Formula  Space group  Functional  Result
LiEuVF₆  C2/c, #15  r2SCAN+U  average europium spin moment with its induced spin polarisation included 6.9 Bohr magnetons; average vanadium spin moment with its induced spin polarisation included 2.09 Bohr magnetons
copper iron tin sulphide (Cu₂FeSnS₄)  P4̄2m, #111  r2SCAN  DOS at E_F 0.013 per eV per atom